DFT results

Crystal & Space group & Case & Theory & Result \\
\hline
A15 Mo3Pt & Pm-3n & +2% biaxial strain in the (001) plane & MACE-MPA-0 (machine-learned potential) & strain energy 17.34 meV/atom; direction-averaged in-plane stress σip (positive for tension) 8.524 GPa \\
CoNi2Pd2 & I4/mmm & - & MACE-MPA-0 (machine-learned potential) & incompressibility 189 GPa \\
Zr4Pt2NiPd & Pm, #6 & +1.6% biaxial strain in the (001) plane & DFT (PBEsol) & cell volume per atom 18.2 Å³ per atom \\
CdMgSeTe & Pmn2_1, #31 & - & PET-OMat-S (machine-learned potential) & polycrystalline shear modulus in the Voigt-Reuss-Hill approximation 14.60 GPa; Hill-averaged Young's modulus 38.92 GPa; Poisson's ratio (Voigt–Reuss–Hill average) 0.333; longitudinal sound speed in the polycrystalline material 3.584 km/s; aggregate shear-wave velocity VS 1.795 km/s; ΘD (elastic) 189.9 K \\